formula; system; functional; remark; result
non-crystalline SiO2 with 4.1 surface OH groups per square nanometer; reaction O-H* + LaCp3 → O-La(C5H5)2* + CpH (LaCp3 = tris(cyclopentadienyl)lanthanum), 1.45 nm² supercell; r²SCAN+rVV10; "this method missed its lab check on barriers; one patch of a glass that a learned potential made; the slab has a lower form"; "activation barrier relative to the adsorbed state 0.62 eV; saddle-point energy relative to the isolated reactants -0.89 eV"
non-crystalline Al2O3 with 7.2 surface OH groups per square nanometer; "reaction Mo(C6H6)2 → Mo(C6H6)* + C6H6 at a full inhibitor layer of bis(dimethylamino)dimethylsilane (bound by SiMe2(NMe2)2 + H* → SiC4H12N* + C2H7N; 1.8 per nm²), 1.11 nm² supercell"; r²SCAN+rVV10; "not checked against measurements; from a constrained structure, not a true saddle; one patch of a glass that a learned potential made; the slab has a lower form"; activation barrier relative to the adsorbed state 1.68 eV
a-AlOF; ligand transfer F* + Hacac → acac* + HF, which hands acac to a top Al atom (originally bonded to 4 F and 2 O), 1.39 nm² surface cell; rev-vdW-DF2//r²SCAN+rVV10; "r2SCAN+rVV10 missed its lab check on barriers; a higher saddle may lie on the way; a lower path may exist; one site of one small amorphous model; the barrier may be largely the molecule's release from another site; the starting site has a lower form"; "Ea from the adsorbed state 2.09 eV; ΔETS (relative to the separated reactants) 0.93 eV"
phosphosilicate glass (P/Si molar ratio 0.125, simulated as Si32P4O74); reaction P-O + NH3 → P-NH2 + H-O of one molecule with one P-O bond, site-averaged over 3 representative bonds; r²SCAN+rVV10; "barely checked against measurements; the glass is a bond-switching model; probably about 0.2 eV too low, to judge by coupled cluster on molecules; at some sites a higher saddle may lie on the way; at some sites the H passes by way of another atom; at some sites it includes the molecule's move from another atom, where it may react more easily"; barrier height from the molecule's lowest-energy configuration adjacent to the bond 1.94 eV
fluorinated bixbyite In2O3(111) slab with a bridging F surface density of 3.4 nm⁻²; etch step *InF + HCl(g) → *InF-Cl + H (on 1 O) (HCl splitting its H-Cl bond), at a site with one In that starts bonded to O at 2.15, O at 2.16, O at 2.20, O at 2.25, O at 2.27 and F at 2.28 Å, 1.78 nm² cell; r²SCAN+rVV10; "not checked against measurements; no saddle was found"; Ea from the start of the path 0.00 eV
Ge(001)-(2×1), bare except at the reaction site; "reaction GeH2* → Ge* + H2(g) (elimination from an adsorbed fragment; the group's H leaves with one of its own H atoms) bridging the two atoms of one dimer (Ge and Ge), 2.56 nm² surface cell"; HSE06-D3(BJ)//r²SCAN+rVV10; "not checked against measurements; the surface rearranged as it relaxed"; "activation energy barrier (Ea) 1.10 eV; energy barrier of the reverse surface reaction, from adsorbed products 0.56 eV"
YF3 surface with (010) orientation; ligand transfer F* + SiCl4 → Cl* + SiFCl3, which hands Cl to a top Y atom (originally bonded to 8 F), 1.66 nm² surface cell; r²SCAN+rVV10; this method missed its lab check on barriers; "Ea from the adsorbed state 0.76 eV; ΔETS (relative to the separated reactants) 0.22 eV; transition-state energy relative to the adsorbed products 1.21 eV; max_(i<j) (Ej − Ei) along the reaction path, including desorption 0.76 eV"
otherwise clean GaAs(001)-β2(2×4); "reaction AsH2* + H* → AsH* + H2(g) (elimination from an adsorbed fragment; the group's H leaves with the other site's H) at a threefold atom at the trench's edge and the dimer atom that it bears (Ga-AsH2 and As-H), 2.55 nm² cell"; HSE06-D3(BJ)//r²SCAN+rVV10; not checked against measurements; activation energy barrier (Ea) 2.02 eV
Cu2O(100) with bridging OH at an areal density of 5.6/nm², standing in for copper's native oxide; reaction O-H* + WF6 → O-WF5* + HF, 1.43 nm² supercell; optB88-vdW//r²SCAN+rVV10; r2SCAN+rVV10 missed its lab check on barriers; "activation barrier relative to the adsorbed state 0.63 eV; saddle-point energy relative to the isolated reactants 0.00 eV"
H-passivated Si(111) with a single H on every outermost Si atom; reaction Si-H* + SiCl4 → Si-SiCl3* + HCl (ligand exchange on a hydrogen-ended surface), 1.15 nm² supercell; rev-vdW-DF2//r²SCAN+rVV10; not checked against measurements; "activation energy Ea measured from the adsorbed state 2.43 eV; ΔETS (vs. separated reactants) 2.12 eV; reverse energy barrier from the product state before desorption 1.93 eV; effective activation barrier E_eff (maximum height of any state above any preceding state, desorption included) 2.43 eV"
otherwise H-covered Si(001)-2×1; "reaction SiCl3* + H* → SiCl2* + HCl(g) (elimination from an adsorbed fragment; the group's Cl leaves with the other site's H, and its Si atom bonds to that site) at neighbouring atoms of two dimers in one row (Ge-SiCl3 and Ge-H), 2.36 nm² cell"; HSE06-D3(BJ)//r²SCAN+rVV10 with a ωB97M-V cluster correction; not checked against measurements; "activation energy barrier (Ea) 3.29 eV; energy barrier of the reverse surface reaction, from adsorbed products 1.47 eV"
Ru(0001) with 4.0 F/nm² on the terrace; etch step *RuOF2 + *F → RuOF3(g) (the Ru is an adatom, and takes F from the terrace), 1.01 nm² surface cell; RPBE//r²SCAN+rVV10; "not checked against measurements; other bonds change too"; "forward activation energy 0.43 eV; transition-state energy relative to the adsorbed products 0.34 eV"
hydroxylated monoclinic ZrO2 (-111) surface with a bridging OH density of 4.5 nm⁻²; "reaction EtOH → OEt* + H* (by O-H scission; EtOH = ethanol), 1.33 nm² supercell"; optB88-vdW//r²SCAN+rVV10; "r2SCAN+rVV10 missed its lab check on barriers; a lower path may exist; includes a rearrangement of the surface"; activation barrier relative to the adsorbed state 0.51 eV
adsorbate-free CoSi2(111) slab with a Si–Co–Si surface trilayer; etch step Cl2(g) → 2 Cl (each on 1 Co and 1 Si) (Cl2 breaking its Cl-Cl bond), 1.10 nm² surface cell; r²SCAN+rVV10; "not checked against measurements; no saddle was found; the barrier from the intact adsorbed state is unknown"; Ea from the initial state of the path 0.00 eV
4H-SiC(0001), with one H on each top Si atom; "reaction Si-H* + Si2Cl6 → Si-Si(SiCl3)Cl2* + HCl (ligand exchange on a hydrogen-ended surface; SiCl3 = trichlorosilyl), 0.98 nm² cell"; rev-vdW-DF2//r²SCAN+rVV10; "not checked against measurements; on the hexagonally stacked one of this polytype's two terraces"; "activation energy Ea measured from the adsorbed state 3.25 eV; ΔETS (vs. separated reactants) 2.85 eV; reverse energy barrier from the product state before desorption 2.05 eV; effective activation barrier E_eff (maximum height of any state above any preceding state, desorption included) 3.25 eV"
GaN(0001) with co-adsorbed H on surrounding sites; "reaction Mg(C5H5)2(g) + NH2* → NH(MgC5H5)* + C5H6(g) (exchange with a surface group; the two bonds swap partners) at a surface Ga atom, fractional H surface coverage 0.75, Ga-H at a neighbouring site, slab supercell with 1.05 nm² surface area per side"; RPBE//r²SCAN+rVV10; "not checked against measurements; the surface rearranged as it relaxed"; "activation barrier relative to an intermediate 1.76 eV; energy of the transition state above the separated reactants 1.70 eV; ΔE‡_rev (referenced to an intermediate) 0.86 eV"
otherwise adsorbate-free GaP(001) in the 2×4 mixed-dimer structure; "reaction PH3(g) + CH3* → PH2* + CH4(g) (exchange with a surface group; the molecule's H atom bonds to the surface group's C atom, and the rest of the molecule stays on the surface) at a surface Ga atom, adjacent P-H group, surface supercell of 2.36 nm²"; RPBE//r²SCAN+rVV10; not checked against measurements; "Ea from the adsorbed state 1.89 eV; energy of the transition state above the separated reactants 1.75 eV; energy barrier of the reverse surface reaction, from adsorbed products 2.33 eV"
β-Si3N4 (0001) surface with NH2 and NH densities of 6.0 and 6.0 nm⁻², respectively; "reaction Hf-N-H* + SiH2Cl2 → Hf-N-SiH2Cl* + HCl (next cycle's ligand exchange; following N-H* + HfCl4 → N-HfCl3* + HCl and then N-HfCl3* + NH3 → N-HfCl2(NH2)* + HCl and then N-HfCl2(NH2)* + NH3 → N-HfCl(NH2)2* + HCl and then N-HfCl(NH2)2* + NH3 → N-Hf(NH2)3* + HCl; the grafted Hf is bonded to one N and two NH2 of the surface), 1.50 nm² surface cell"; rev-vdW-DF2//r²SCAN+rVV10; "r2SCAN+rVV10 missed its lab check on barriers; a barrierless path may exist; other bonds change too; the saddle covers only part of the step"; "Ea from the adsorbed state 0.77 eV; energy of the transition state above the separated reactants -0.88 eV; energy barrier of the reverse surface reaction, from adsorbed products 0.17 eV; ΔE‡_overall, largest rise from any state to a subsequent one, desorption step included 1.54 eV"
bare InP(001)(2×4) mixed-dimer surface; "reaction AsH2C(CH3)3(g) → AsHC(CH3)3* + H* (dissociative adsorption; AsHC(CH3)3 goes to the In atom and H to the P atom) at the two atoms of one dimer (bare In and bare P), 2.77 nm² surface cell"; r²SCAN+rVV10; this method missed its lab check on barriers; "Ea from the adsorbed state 1.00 eV; energy of the transition state above the separated reactants 0.10 eV; activation energy of the reverse reaction 1.24 eV; energetic span δE, max(Ej − Ei) with state j after state i 1.00 eV"
Ta2O5 (amorphous); reaction Ta-O + NH3 → Ta-NH2 + H-O of one molecule with one Ta-O bond, single reaction site picked for a low TS: breaking bond 2.04 Å, first shell of attacked Ta 6 O, first shell of leaving O 2 Ta, angle at leaving atom 159°; PBE0-D3(BJ) on r²SCAN+rVV10 geometries; "barely checked against measurements; a learned potential made the glass; other bonds change too; probably about 0.2 eV too low, to judge by coupled cluster on molecules; the search is unsure in glasses with a metal; the attacked bond doesn't fully break; a higher saddle may lie on the way"; barrier height from the molecule's lowest-energy configuration adjacent to the bond 0.82 eV
bare TiN(100); reaction Mo(MeCp)(CO)2(NO) → Mo(MeCp)(CO)(NO)* + CO* (Mo(MeCp)(CO)2(NO) = dicarbonyl(methylcyclopentadienyl)(nitrosyl)molybdenum), 1.16 nm² cell; r²SCAN+rVV10; this method missed its lab check on barriers; "activation barrier relative to the adsorbed state 1.31 eV; saddle-point energy relative to the isolated reactants -1.64 eV"
a-MoO3 with 4.1 OH/nm² (Mo native oxide model); reaction O-H* + Ru(EtCp)(NC4H4) → O-Ru(EtCp)* + pyrrole (Ru(EtCp)(NC4H4) = (ethylcyclopentadienyl)(pyrrolyl)ruthenium), 1.46 nm² supercell; optB88-vdW//r²SCAN+rVV10; "r2SCAN+rVV10 missed its lab check on barriers; from a constrained structure, not a true saddle; one patch of a glass that a learned potential made"; "activation barrier relative to the adsorbed state 0.40 eV; saddle-point energy relative to the isolated reactants -1.14 eV"
Al-adatom-stabilized clean AlN(0001)-(2×2) surface; "reaction GeH4(g) → GeH3* + H* (dissociative adsorption; GeH3 goes to the Al rest atom and H to the Al adatom) at an adatom and the nearest rest atom (bare Al and bare Al), 1.00 nm² surface cell"; ωB97M-V//r²SCAN+rVV10; "r2SCAN+rVV10 missed its lab check on barriers; one fragment hasn't reached its own site"; "Ea from the adsorbed state 0.33 eV; energy of the transition state above the separated reactants -0.28 eV; energetic span δE, max(Ej − Ei) with state j after state i 0.33 eV"
amorphous HfO2 with 6.7 OH per nm²; reaction O-H* + AlMe2(OiPr) → O-AlMe2* + iPrOH (AlMe2(OiPr) = isopropoxodimethylaluminium), 1.19 nm² cell; ωB97M-V//r²SCAN+rVV10; "r2SCAN+rVV10 missed its lab check on barriers; includes a rearrangement of the surface; one patch of a glass that a learned potential made"; activation barrier relative to the adsorbed state 0.73 eV